First-principles data

HfGe4SiN8 (R3m), neutral Ge vacancy (4-fold site), 28-atom cell by DFT-PBEsol (remark: doubtful: the run may have ended in a false, metastable or unconverged electronic or spin state) → net μ_spin per cell 0.457 μB, largest local magnetic moment (spin contribution) 0.237 μB
chalcopyrite AlAgS₂ (I4̄2d), molybdenum dopant on an aluminum site (MoAl), 1 in 10 by DFT (r2SCAN) → net μ_spin per cell 1 μB, largest local magnetic moment (spin contribution) 0.643 μB
tetragonal RbBC₄N₄ (I4₁/a), germanium dopant on a boron site (GeB), 1 in 4 by DFT (r2SCAN) → net μ_spin per cell 1 μB
tetragonal PbC₄O₄ (I4₁/amd), neutral oxygen self-interstitial (Oᵢ), 36-atom cell by DFT (r2SCAN) → net μ_spin per cell 2 μB, largest local magnetic moment (spin contribution) 1.558 μB